DFT results

TaMoGaC (P-3m1, No. 164) by DFT-r2SCAN => reflectance at a wavelength of 450 nm 47 %, reflectance at a wavelength of 550 nm 43 %, reflectance at a wavelength of 633 nm 51 %, reflectance at a wavelength of 650 nm 54 %
ZrCuGa5 (P4/mmm) by DFT-r2SCAN => reflectance at a wavelength of 450 nm 61 %, reflectance at a wavelength of 550 nm 63 %, reflectance at a wavelength of 633 nm 65 %, reflectance at a wavelength of 650 nm 66 %
MoRh6Pd (P4/mmm) by DFT-r2SCAN => reflectance at a wavelength of 450 nm 73 %, reflectance at a wavelength of 550 nm 74 %, reflectance at a wavelength of 633 nm 76 %, reflectance at a wavelength of 650 nm 76 %
Sc3Co2Al (P4/mmm, No. 123) by DFT-r2SCAN => reflectance at a wavelength of 450 nm 52 %, reflectance at a wavelength of 550 nm 48 %, reflectance at a wavelength of 633 nm 45 %, reflectance at a wavelength of 650 nm 45 %
Ba2Au2Sn3 (Cmcm, No. 63) by DFT-r2SCAN => reflectance at a wavelength of 450 nm 49 %, reflectance at a wavelength of 550 nm 55 %, reflectance at a wavelength of 633 nm 51 %, reflectance at a wavelength of 650 nm 50 %
BaNi12B6 (R-3m, No. 166) by DFT-r2SCAN => reflectance at a wavelength of 450 nm 48 %, reflectance at a wavelength of 550 nm 53 %, reflectance at a wavelength of 633 nm 57 %, reflectance at a wavelength of 650 nm 59 %
Ag5Pb2O6 (P-31m, No. 162) by DFT-r2SCAN => reflectance at a wavelength of 450 nm 25 %, reflectance at a wavelength of 550 nm 27 %, reflectance at a wavelength of 633 nm 24 %, reflectance at a wavelength of 650 nm 24 %
Zr2PtCu (P2_1/m, No. 11) by DFT-r2SCAN => reflectance at a wavelength of 450 nm 41 %, reflectance at a wavelength of 550 nm 51 %, reflectance at a wavelength of 633 nm 58 %, reflectance at a wavelength of 650 nm 59 %